{"compound": "clean (111)B surface of InAs with 2×2 reconstruction", "system": "reaction H2O(g) → OH* + H* (dissociative adsorption) at two atoms of one trimer (bare As and bare As), 1.92 nm² cell", "method": "r2SCAN+rVV10", "d_O-As (new bond, final state) [Å]": 1.80, "d_H-As (new bond, final state) [Å]": 1.52}